When the reaction Cl* + HfCp(NMe2)3 → NMe2* + Hf(C5H5)Cl(NMe2)2 (HfCp(NMe2)3 = (cyclopentadienyl)tris(dimethylamido)hafnium) on Cl-covered m-HfO2(-111) (terminal: 2.3 nm⁻², bridging: 6.9 nm⁻²) (1.31 nm² cell, gas at 10 Pa) is calculated with transition-state theory on optB88-vdW//r2SCAN+rVV10 (remark: not checked against measurements; includes the strain of a crowded layer), the kB T² d ln k_des/dT for the gaseous product at 250 °C is 0.80 eV and the log10[k_des(product) (s⁻¹)] at 250 °C is 10.3.

When the reaction O-H* + Y(MeCp)3 → O-Y(MeCp)2* + MeCpH (Y(MeCp)3 = tris(methylcyclopentadienyl)yttrium) on amorphous SiO2 film surface with an areal OH density of 4.1/nm² (1.45 nm² cell, gas at 10 Pa) is calculated with transition-state theory on rev-vdW-DF2//r2SCAN+rVV10 (remark: not checked against measurements; one patch of a glass that a learned potential made; the slab has a lower form), the kB T² d ln k_des/dT for the gaseous product at 250 °C is 0.71 eV and the log10[k_des(product) (s⁻¹)] at 250 °C is 10.8.